Computed values

* Ba$_2$TmInSe$_5$ (Cmc2$_1$), T = 600 K: r²SCAN+rVV10 frequency at 50% cumulative lattice thermal conductivity 35 cm^-1, frequency at 90% cumulative lattice thermal conductivity 89 cm^-1
* Cu3(TeO3)2Br2 (C2/m), at 300 K: r²SCAN+rVV10 frequency at 50% cumulative lattice thermal conductivity 37 cm^-1, frequency at 90% cumulative lattice thermal conductivity 161 cm^-1